When the reaction O-H* + Si2H6 → O-SiH3* + SiH4 (first ligand exchange) on hydroxylated α-cristobalite SiO₂(101) with 4.9 single silanols per nm² (1.63 nm² simulation cell) is calculated with transition-state theory on ωB97M-V//r²SCAN+rVV10 with a CCSD(T) cluster correction (remark: r2SCAN+rVV10 missed its lab check on barriers; a lower path may exist), the log10 of the rate constant in s⁻¹ from the adsorbed state at 300 °C is -5.0 and the log10 of the rate constant in s⁻¹ from the adsorbed state at 400 °C is -2.6.
We ran transition-state theory on r²SCAN+rVV10 on the reaction SiH4(g) → SiH3* + H* (dissociative adsorption) at the two atoms of one dimer (bare Si and bare Si) on clean Si(001)-(2×1) under +1.5% biaxial strain (2.44 nm² simulation cell) (remark: this method missed its lab check on barriers) and found that its log10 of the rate constant in s⁻¹ from the adsorbed state at 800 °C is 11.1 and its log10 of the rate constant in s⁻¹ from the adsorbed state at 1000 °C is 11.3.